HSE06@PBE run on La₂YLuO₆ (space group P3m1) (remark: doubtful) finished: theoretical energy gap = 5.6 eV
HSE03 run on GeTe, (100) film, about 12 Å thick, with Pb for the outermost Ge finished: electron affinity (EA) = 3.4 eV
rev-vdW-DF2 run on Ga4TeSeS2 (space group P3m1), neutral Se vacancy, 32-atom cell, from the pure elements (remark: doubtful: it includes the strain energy of another functional's geometry) finished: E_form = 2.8 eV
MACE-MPA-0 (machine-learned potential) run on MoP (space group P3m1), neutral Mo vacancy, under +2.4% of biaxial strain in the (0001) plane, 36-atom cell, P-rich finished: E_form = 0.9 eV
DFT-PBE run on MnP-type platinum silicide, (001) surface, 15.0 Å thick film finished: density of states within about 0.2 eV of the Fermi energy = 0.360 states/eV per atom
DFT-PBE run on Heusler Ni₂MnSn (space group Fm-3m), (110) surface, 4.3 Å thick film finished: surface energy σ = 1.2 J/m2
PBE+D3(BJ) run on MoReS2Se2 (space group Cm), sheet, 2 layers finished: cleavage energy = 0.6 J/m2
DFT-r2SCAN run on Ta₂NbSi₆ (space group C222) finished: density of states within about 0.2 eV of the Fermi energy = 0.344 states/eV per atom